Calculated properties

Substitutional vanadium on the Ni site in NiTa₂O₆ (P4₂/mnm, No. 136) (1 in 4) was studied in optPBE-vdW (remark: doubtful: it includes the strain energy of another functional's geometry), where its substitution energy equals -2.81 eV.
Within r²SCAN, substitutional Zn on the Mg site (4-fold site) in Mg₃Nb₆O₁₁ (P3̄m1, No. 164) (1 in 6) is found to have a substitution energy of 2.59 eV.
Substitutional Al on the Ge site in Ru₄Zn₂GaGe (P4/mmm, No. 123) (1 in 4) was studied in r²SCAN, where its substitution energy equals -0.59 eV.
Substitutional Fe on the vanadium site (next to 8 V) in V₈Rh (I4/mmm, No. 139) (1 in 24) was studied in r²SCAN, where its substitution energy equals -0.05 eV.
Ta substituting for W in WIr3 (Pm-3m) (1 in 8) was studied in PBEsol, where its substitution energy equals -1.70 eV.
Within r²SCAN-L, substitutional Se on the P site (site 3 of 3) in In₂NP (Cm, No. 8) (1 in 9) (remark: doubtful: it includes the strain energy of another functional's geometry) is found to have a substitution energy of -0.45 eV.
Within LDA, substitutional Bi on the Te site in NaCl-type SnTe (1 in 16) (remark: doubtful) is found to have a substitution energy of 0.84 eV.
Within r²SCAN, substitutional Cl on the Te site in 1T-PdTe₂ (1 in 36) is found to have a substitution energy of -0.37 eV.
Substitutional Ga on the Mg site (site 1 of 2) in Mg₃Pb₅S₈ (Amm2, No. 38) (1 in 6) was studied in HSE06 (remark: doubtful: it includes the strain energy of another functional's geometry), where its substitution energy equals 2.69 eV.
Substitutional Co on the Cu site (next to 8 Al and 2 Ru) in RuIrCu₂Al₈ (P422, No. 89) (1 in 8) was studied in AM05 (remark: doubtful: it includes the strain energy of another functional's geometry), where its substitution energy equals -0.58 eV.
Substitutional Ag on the Mg site in CaMgTi₂O₆ (R3, No. 146) (1 in 4) was studied in PBEsol, where its substitution energy equals 6.33 eV.
Substitutional Pb on the Ga site in Zr₄GaGe₇ (C2, No. 5) (1 in 4) was studied in r²SCAN+rVV10, where its substitution energy equals 1.11 eV.
Substitutional Bi on the Ti site in TiRh₃ (Pm3̄m, No. 221) (1 in 8) was studied in HSE06 (remark: doubtful), where its substitution energy equals 2.49 eV.
Within r²SCAN, substitutional W on the Sn site in cubic Nb₃Sn (1 in 8) is found to have a substitution energy of 0.35 eV.
Within r²SCAN+rVV10, Cr substituting for Mo (site 1 of 2) in Ta4NbMo2C7 (Cm) (1 in 6) is found to have a substitution energy of -0.12 eV.
K substituting for Ba in BaMg2AuAg (I4mm) (1 in 5) was studied in PET-MAD-S 1.6 (machine-learned potential), where its substitution energy equals 1.28 eV.
Within MACE-MPA-0 (machine-learned potential), Cr substituting for Mn in Hf2MnRh (P4/mmm) (1 in 8) is found to have a substitution energy of 0.64 eV.
Substitutional Rb on the Cs site in Cs₂Sb₂Al₂O₇ (P3̄m1, No. 164) (1 in 6) was studied in HSE06 (remark: doubtful: it includes the strain energy of another functional's geometry), where its substitution energy equals -0.02 eV.
Cd substituting for Mg in Mg2C3 (C2/m) (1 in 24) was studied in OFR2 (remark: doubtful: it includes the strain energy of another functional's geometry), where its substitution energy equals 2.08 eV.
Substitutional Cl on the F site in SrMnF₆ (R3̄m, No. 166) (1 in 24) was studied in PBEsol, where its substitution energy equals 2.58 eV.
Within r²SCAN, substitutional Fe on the Mn site in MnIr₃ (I4/mmm, No. 139) (1 in 8) is found to have a substitution energy of 0.68 eV.
Substitutional Ba on the K site in CsKO₂ (C2/c, No. 15) (1 in 8) was studied in HSE06 (remark: doubtful: it includes the strain energy of another functional's geometry), where its substitution energy equals -0.33 eV.
Zn substituting for In in In4PAs2Sb (I-42m) (1 in 16) was studied in MACE-MPA-0+D3(BJ) (machine-learned potential), where its substitution energy equals 0.02 eV.
Within PBEsol, substitutional Ge on the O site (site 3 of 3) in SrTa₄O₁₁ (P6₃22, No. 182) (1 in 22) is found to have a substitution energy of 7.79 eV.